Calculated properties

At the hybrid DFT (HSE06) level, H_i near the interfaces of ZrO₂ with a SiO₂ interlayer on Si(001) (6.5 Å into the Si from interface 1, the upper (001) face of Si against SiO2, bonded to 2 Si at charge +1, bonded to 1 Si at charge -1) (remark: one site in one model; its depth differs with its charge; this method missed its lab check) shows a transition level above valence band of Si (+1/-1) of 0.79 eV, a transition level below conduction band of Si (+1/-1) of 0.33 eV, a transition level above valence band of amorphous SiO2 (+1/-1) of 4.77 eV, a transition level below conduction band of amorphous SiO2 (+1/-1) of 2.70 eV, a transition level above valence band of amorphous ZrO2 (+1/-1) of 3.90 eV and a transition level below conduction band of amorphous ZrO2 (+1/-1) of 1.16 eV.
According to DFT (r2SCAN), Ta substituting for Al at the (101)[010] symmetric tilt grain boundary in θ-CuAl2 (1.08 solute atoms per nm²) (remark: not checked against measurements; a lower structure of the clean boundary exists) has a segregation energy from the same sort of site in bulk CuAl2 (negative if bound) (most stable site) of -0.14 eV.
According to DFT (r2SCAN), an Ru atom inserted into amorphous HfSiO₄ (charge 0, mean over cells) (remark: a learned potential made the glass; an electronic state is unsure) has a Bader charge of Ru (at the transition state of migration) of 0.28 e, a net spin moment (at the transition state of migration) of 2 μB, a distance from Ru to its nearest atom (at the transition state of migration) of 2.16 Å and a strain energy of the glass (at the transition state of migration) of 1.32 eV.
At the RPA+rSE@PBEsol//r²SCAN+rVV10 level, EtSH adsorbed on α-cristobalite SiO2(101) with 4.9 Si-CH3 per nm² (coverage 0.61 per nm², intact) (remark: not checked against measurements) shows an adsorption energy (negative if bound) of -0.32 eV.
At the harmonic transition-state theory on RPBE//rev-vdW-DF2 level, bond scission in adsorbed C₂H₆ to give 2 CH₃* on Mo(111) (remark: the reactant is unbound in this method, so this means little) shows a log10 of the forward rate constant in s⁻¹ (200 °C) of -7.7, a log10 of the forward rate constant in s⁻¹ (300 °C) of -4.2 and a log10 of the forward rate constant in s⁻¹ (400 °C) of -1.6.
According to harmonic transition-state theory on optB88-vdW//rev-vdW-DF2, the surface reaction SiFI* → SiI* + F* on the Si-terminated IrSi(011) surface (axes b < a < c) (remark: the same calculation in rev-vdW-DF2 missed its lab check on barriers) has a log10 of the forward rate constant in s⁻¹ (200 °C) of 7.3, a log10 of the forward rate constant in s⁻¹ (300 °C) of 8.2 and a log10 of the forward rate constant in s⁻¹ (400 °C) of 8.9.
At the hybrid DFT (HSE06) level, interstitial hydrogen in a monoclinic HfO₂(010) stack between W(110) electrodes (3.8 Å inside the electrode from interface 1, 9.4×10¹³ per cm²) (remark: one site in one model; only its sign was checked against measurements) shows a shift of the electron barrier (positive if the effective work function rises) of -0.02 eV.
According to DFT (PBEsol), perovskite CaTiO3 with 2 La for Ca and 2 Sc for Ti in 8 formula units (one quasi-random cell, stress-free, space group P1, pseudocubic axes a ≤ b ≤ c, single domain at 0 K and fixed strain) (remark: the same calculation in r2SCAN+rVV10 missed its lab check; the perovskite cell's tilts and polarity may come from its cation order; functionals disagree on how polar it is; seems to include a switch that may be irreversible; the cell is polar, so this may be a frozen ferroelectric's response; r2SCAN+rVV10 overestimates undoped CaTiO3's permittivity) has a permittivity between fields of ±1 MV/cm (along a) of 186, a polarization induced by 1 MV/cm (along a, in the stiffer sense) of 9.20 μC/cm², an energy density stored at 1 MV/cm (along a, in the stiffer sense) of 3.73 J/cm³, a polarization induced by 1 MV/cm (along a, in the softer sense) of 23.60 μC/cm² and an energy density stored at 1 MV/cm (along a, in the softer sense) of 4.04 J/cm³.
At the optB88-vdW//rev-vdW-DF2 level, the reaction Ru(C6H6)(chd)* → Ru(C6H6)* + chd* on Ru(0001) precovered with 1.3 chd per nm² (1.59 nm² cell, chd: 1,3-cyclohexadiene) (remark: the same calculation in rev-vdW-DF2 missed its lab check on clean surfaces' barriers; the search may have missed a lower arrangement of the layer; the clean surface's value is doubtful; only an estimate, as no saddle converged; it binds differently on the clean surface) shows an energy of the transition state less that on the clean surface, both relative to the gas of 2.13 eV.
According to DFT (r2SCAN), an O atom (bonded to 1 Ga and 2 Zn at 1.79 to 1.95 Å) in amorphous InGaZnO4 (cooled at 3 K/ps) (defect-free, quenched sample 4) (remark: such values missed their lab check; a learned potential made the glass) has a quadrupole coupling C_Q of ¹⁷O of 3.44 MHz and a field-gradient asymmetry η of 0.78.
At the transition-state theory on ωB97M-V//r²SCAN+rVV10 level, the reaction GeH4(g) + Cl* → H* + GeH3Cl(g) (exchange with a surface group; the two bonds swap partners) at a surface Si atom that is rebonded to a step on Si(001)-(2×1):Cl with rebonded SB steps (4.73 nm² cell) (remark: not checked against measurements) shows a log10 of the rate of crossing the barrier in s⁻¹ (from the gas at 1 Torr, per free site, 400 °C) of -8.0, a log10 of the rate of crossing the barrier in s⁻¹ (from the gas at 1 Torr, per free site, 600 °C) of -5.5, a log10 of the rate of crossing the barrier in s⁻¹ (from the gas at 1 Torr, per free site, 800 °C) of -3.8, a log10 of the rate of crossing the barrier in s⁻¹ (from the gas at 1 Torr, per free site, 1000 °C) of -2.7, a log10 of the rate constant of crossing the barrier in s⁻¹ (from the adsorbed state, 400 °C) of -0.8 and a log10 of the rate constant of crossing the barrier in s⁻¹ (from the adsorbed state, 600 °C) of 2.1.
According to r²SCAN+rVV10//rev-vdW-DF2, the reaction Co(CH3CH(CH2)CH3)Cl* → CoCl* + CH3CH(CH2)CH3* on Al/Co-terminated CoAl(110) (remark: the same calculation in rev-vdW-DF2 missed its lab check; the energy of spin polarization is rev-vdW-DF2's; the program warned about an electronic state; may be too high, as its change with spin is borrowed; the slab's lower magnetic state isn't used) has an activation barrier from the adsorbed reactant of 0.48 eV.